Calculated properties

[transition-state theory on ωB97M-V//r2SCAN+rVV10] Ge(100)-(2×1):H with one H per dimer atom, reaction Ge-H* + B2H6 → Ge-B2H5* + H2, 1.28 nm² supercell, gas pressure 10 Pa (remark: r2SCAN+rVV10 missed its lab check on sticking probabilities; a higher saddle may lie on the way; other bonds change too; the saddle may be that of another motion): log10 of the net rate per site in s⁻¹, ignoring competing reactions (150 °C) = -13.1, log10 of the net rate per site in s⁻¹, ignoring competing reactions (250 °C) = -10.3, log10 of the net rate per site in s⁻¹, ignoring competing reactions (350 °C) = -8.3, log10 of the net rate per site in s⁻¹, ignoring competing reactions (450 °C) = -6.9
[transition-state theory on rev-vdW-DF2//r2SCAN+rVV10] bare a-HfO₂, reaction [C6H5N]H* + Hf(NMe2)4 → [C6H5N]Hf(NMe2)3* + HNMe2 (Hf(NMe2)4 = tetrakis(dimethylamido)hafnium) at a full inhibitor layer of aniline (bound by aniline → C6H6N* + H*; 1.7 per nm²), less one molecule per cell,, 1.19 nm² supercell, gas pressure 10 Pa (remark: not checked against measurements; one patch of a glass that a learned potential made; the reference layer relaxed to a lower form; with estimated vibrations): log10 of the net rate per site in s⁻¹, ignoring competing reactions (150 °C) = -0.6, log10 of the net rate per site in s⁻¹, ignoring competing reactions (250 °C) = 2.0, log10 of the net rate per site in s⁻¹, ignoring competing reactions (350 °C) = 3.6
[transition-state theory on optB88-vdW//r2SCAN+rVV10] W (110), bare, reaction Hf(OiPr)4 → C12H27HfO4* + H* (by C-H scission; Hf(OiPr)4 = tetraisopropoxohafnium) at a full inhibitor layer of butanethiol (bound by BuSH → C4H9S* + ½ H2; 6.1 per nm²), 1.48 nm² supercell, gas pressure 10 Pa (remark: not checked against measurements; from a constrained structure, not a true saddle; the final products' energy is unknown; the inhibitors move aside, over an unknown barrier; with estimated vibrations): log10 of the net rate per site in s⁻¹, ignoring competing reactions (150 °C) = -50.7, log10 of the net rate per site in s⁻¹, ignoring competing reactions (250 °C) = -42.3, log10 of the net rate per site in s⁻¹, ignoring competing reactions (350 °C) = -36.5
[transition-state theory on rev-vdW-DF2//r2SCAN+rVV10] Ru (0001), bare, reaction NiCp2 → C10H9Ni* + H* (by C-H scission; NiCp2 = bis(cyclopentadienyl)nickel) at a full inhibitor layer of (dimethylamino)trimethylsilane (bound by SiMe3(NMe2) → SiC5H14N* + ½ H2; 1.9 per nm²), less one molecule per cell,, 1.57 nm² supercell, gas pressure 10 Pa (remark: not checked against measurements; a higher saddle may lie on the way; with estimated vibrations): log10 of the net rate per site in s⁻¹, ignoring competing reactions (150 °C) = -1.0, log10 of the net rate per site in s⁻¹, ignoring competing reactions (250 °C) = 1.7, log10 of the net rate per site in s⁻¹, ignoring competing reactions (350 °C) = 3.5